Computed values

Pb3Se4Sn3Te2 in No. 8 / PBEsol / ΔE_mix vs. P-3m1 PbSnTe2 and P-3m1 PbSnSe2: 15.45 meV/atom
GeNi2Pt4Si2 in No. 6, antimony substituting for silicon (site 2 of 2), 1 in 8 / v2-sregTM / N(E) within ~0.4 eV of E_F: 0.257 states/eV per atom